First-principles data

| formula | symmetry | system | method | remark | substitutional energy [eV] |
|---|---|---|---|---|---|
| Zn6S2Se3Te | Cm | Sb substituting for Se (site 2 of 3), 1 in 9 | r2SCAN+D3(BJ) | - | 2.8 |
| trigonal PdAu₂Cu₄Sn₅ | P3m1 | Ni on the Cu site (site 1 of 4), 1/12 substitution | r2SCAN+rVV10 | doubtful: it includes the strain energy of another functional's geometry | -0.5 |
| monoclinic ordered K₀.₄Li₀.₆I | C2/m | Na on the Li site (4-fold site), 1/9 substitution | r2SCAN+rVV10 | - | 0.1 |
| tetragonal Ti₃ZnAl₂ | P4/mmm | Si on the Al site, 1/18 substitution | hybrid DFT (HSE06) | - | -0.5 |
| hexagonal molybdenum mononitride (MoN) | P6₃/mmc | Pt on the Mo site (site 2 of 2), 1/16 substitution | DFT (r2SCAN) | - | 4.5 |
| tetragonal ordered LiIn₀.₅Al₀.₅Se₂ | I4̄2m | Pb on the In site, 1/4 substitution | DFT (PBEsol) | - | 1.1 |
| trigonal SrAgCu₂Sb₂ | P3̄m1 | Hf on the Sr site, 1/4 substitution | DFT (r2SCAN) | - | 1.9 |
| antifluorite Mg2Ge | Fm-3m | Mo substituting for Mg, 1 in 32 | TPSS | doubtful: it includes the strain energy of another functional's geometry | 2.9 |